r2SCAN predicts that the lithium rhenium oxide Li2ReO3 (R-3c) has a density of 7.82 g cm⁻³, an E_hull (compound itself excluded from the hull) of 109 meV/atom and an E_coh per atom of 5.02 eV/atom.

r2SCAN predicts that the platinum aluminum silicide Pt4AlSi (I41/amd) has a density of 14.78 g cm⁻³, an E_hull (compound itself excluded from the hull) of -24 meV/atom, an E_coh per atom of 6.03 eV/atom and a Fermi-level density of states of 0.15 per eV per atom.

r2SCAN+rVV10 gives tetragonal BaO2 (I4/mmm) a density of 5.74 g cm⁻³, an E_hull (compound itself excluded from the hull) of -218 meV/atom and an E_coh per atom of 4.81 eV/atom. In the lab, it shows a density of 5.43 g/cm³ (tetragonal).

r2SCAN+rVV10 predicts that nickel chromate (Cmcm) has a density of 4.35 g cm⁻³, an E_hull (compound itself excluded from the hull) of -89 meV/atom and an E_coh per atom of 5.03 eV/atom.

PBE predicts that the copper niobium sulfide CuNbS2 (P63mc) has a density of 5.53 g cm⁻³, an E_hull (compound itself excluded from the hull) of 2 meV/atom, an E_coh per atom of 5.00 eV/atom and a Fermi-level density of states of 0.04 per eV per atom.

r2SCAN gives the vanadium osmium beryllium silicide V5OsBeSi (Pmm2) a density of 8.03 g cm⁻³, an E_hull (compound itself excluded from the hull) of 77 meV/atom, an E_coh per atom of 5.39 eV/atom and a Fermi-level density of states of 0.89 per eV per atom.

PBE predicts that the Hf-Ti compound HfTi3 (Pm-3m) has a density of 7.15 g cm⁻³, an E_hull (compound itself excluded from the hull) of 85 meV/atom, an E_coh per atom of 5.48 eV/atom and a Fermi-level density of states of 1.75 per eV per atom.

r2SCAN+U gives CdMnOF2 (P-1) a density of 5.39 g cm⁻³.

r2SCAN+rVV10 predicts that Rb2CdSi4S10 (I-4) has a density of 2.51 g cm⁻³, an E_hull (compound itself excluded from the hull) of 4 meV/atom and an E_coh per atom of 4.10 eV/atom. When Rb2CdSi4S10 (orthorhombic) is measured, the density is 2.634 g/cm³ (single crystal, calculated from X-ray cell).

r2SCAN predicts that SrCuSi2O6 (P-1) has a density of 3.74 g cm⁻³, an E_hull (compound itself excluded from the hull) of 52 meV/atom and an E_coh per atom of 5.85 eV/atom.

PBE predicts that Pb3La2Br12 (P-3) has a density of 5.70 g cm⁻³, an E_hull (compound itself excluded from the hull) of 35 meV/atom and an E_coh per atom of 3.40 eV/atom.

r2SCAN gives diniobium nitride (I41/amd) a density of 8.31 g cm⁻³, an E_hull (compound itself excluded from the hull) of 98 meV/atom, an E_coh per atom of 6.84 eV/atom and a Fermi-level density of states of 0.44 per eV per atom. Measurements on Nb2N (hexagonal, P63/mmc) find a density of 8.31 g/cm³ (theoretical density).

LDA gives the gallium aluminum antimonide GaAlSb2 (P-4m2) a density of 5.03 g cm⁻³.

r2SCAN gives LaOsSn (C2/m) a density of 10.06 g cm⁻³, an E_hull (compound itself excluded from the hull) of 221 meV/atom, an E_coh per atom of 5.50 eV/atom and a Fermi-level density of states of 0.24 per eV per atom.

r2SCAN+U gives the rubidium manganese chloride Rb2MnCl5 (P4/mmm) a density of 2.71 g cm⁻³ and an E_hull (compound itself excluded from the hull) of 4 meV/atom.

r2SCAN predicts that the strontium iron technetium oxide Sr2FeTcO6 (C2/m) has a density of 5.83 g cm⁻³, an E_hull (compound itself excluded from the hull) of -24 meV/atom, an E_coh per atom of 5.55 eV/atom and a Fermi-level density of states of 0.29 per eV per atom.